Calculated properties

| formula | symmetry | system | method | result | measured |
|---|---|---|---|---|---|
| In3BP4 | Pmm2 | - | PET-MAD-S 1.6 (machine-learned potential) | softest optical mode frequency at q = 0 (negative if unstable) 66.94 cm^-1; Tr(κL)/3 at 300 K 11.56 W m⁻¹ K⁻¹; κl,avg (300 K, no isotope scattering) 11.59 W m⁻¹ K⁻¹ | - |
| BaMgCu2 | R-3m | - | MACE-MPA-0 (machine-learned potential) | softest optical mode frequency at q = 0 (negative if unstable) 57.45 cm^-1 | - |
| MgHgZn2S4 | R3m | (0001) biaxial strain, ε = -1.2% | r²SCAN | softest optical mode frequency at q = 0 (negative if unstable) 28.66 cm^-1 | - |
| Na2CuSnCl6 | R3 | - | PBEsol | softest optical mode frequency at q = 0 (negative if unstable) 72.86 cm^-1 | - |
| CdHg4Se3Te2 | Imm2 | (001) biaxial strain, ε = +1.6% | PET-OMat-S (machine-learned potential) | softest optical mode frequency at q = 0 (negative if unstable) 20.43 cm^-1 | - |
| Nb2NiAl3 | R-3m | - | HSE06 | softest optical mode frequency at q = 0 (negative if unstable) 134.0 cm^-1 | - |
| WRu2Cu | Cmcm | - | MACE-MPA-0 (machine-learned potential) | softest optical mode frequency at q = 0 (negative if unstable) 61.47 cm^-1 | - |
| Ca2Al2S2Se3 | P-3m1 | - | HSE06+D3 | softest optical mode frequency at q = 0 (negative if unstable) 37.26 cm^-1 | - |
| PtCo2Pd | P4mm | - | EAM (force field) | softest optical mode frequency at q = 0 (negative if unstable) 98.49 cm^-1 | - |
| potassium peroxide | P-62m | - | PBEsol | softest optical mode frequency at q = 0 (negative if unstable) 104.0 cm^-1 | - |
| zinc sulfide | P6_3mc | (0001) biaxial strain, ε = +1% | r²SCAN | softest optical mode frequency at q = 0 (negative if unstable) 18.09 cm^-1; direction-averaged optical dielectric constant 5.426; orientationally averaged refractive index in the long-wavelength limit 2.329; optical anisotropy Δn (ne − no) -0.013 | unstrained ZnS (phase not stated): electronic permittivity 5.1 (from n squared), refractive index 2.368 (single crystal, at 589.3 nm, 300 K); unstrained ZnS (wurtzite, P63mc): size of the birefringence 0.004 (single crystal, at 1400 nm) |
| Hf6CuAg5 | Cmm2 | - | PBEsol | softest optical mode frequency at q = 0 (negative if unstable) 51.12 cm^-1 | - |
| Sn2ZrS3Se3 | P3m1 | at a pressure of 2 GPa | rVV10 | softest optical mode frequency at q = 0 (negative if unstable) 25.24 cm^-1 | - |
| TaNbAsP | Pmm2 | (001)-plane biaxial strain: -3%, cell clamped out of plane | SevenNet-l3i5 (machine-learned potential) | softest optical mode frequency at q = 0 (negative if unstable) 60.48 cm^-1 | - |
| ScTiRuFe | F-43m | on the lattice of ScZrRuFe | MACE-MPA-0 (machine-learned potential) | softest optical mode frequency at q = 0 (negative if unstable) 139.6 cm^-1 | - |
| SrPb5Te6 | C2/m | +1.5% biaxial strain in the (010) plane | PBEsol | softest optical mode frequency at q = 0 (negative if unstable) 27.09 cm^-1 | - |